Computed values

formula	symmetry	theory	ρ_calc [g/cc]	energy above the lowest-energy combination of other phases [meV/atom]	cohesion energy [eV per atom]	N(EF) [per eV per atom]
BaMo3Te3	P63/m	r2SCAN+rVV10	7.39	52	4.69	0.42